{"compound": "CaIn₂SrCl₆", "space_group": "R3", "method": "PBEsol", "enthalpy of formation [eV atom⁻¹]": -1.78}
{"compound": "Te2AsPCl2", "space_group": "Cm", "method": "LDA", "remark": "doubtful: it includes the strain energy of another functional's geometry", "enthalpy of formation [eV atom⁻¹]": -0.36}
{"compound": "Al₂B₅N₄P₃", "space_group": "R3m", "method": "rev-vdW-DF2", "enthalpy of formation [eV atom⁻¹]": -0.50}
{"compound": "ZnMg₃S₄", "space_group": "P-43m", "method": "WC", "enthalpy of formation [eV atom⁻¹]": -1.18}